Calculated properties

Compound & Symmetry & System & Theory & Volume [Å³ per atom] \\
\hline
Fe2RuAl3 & P4/mmm & no spin & DFT-r2SCAN & 12.1 \\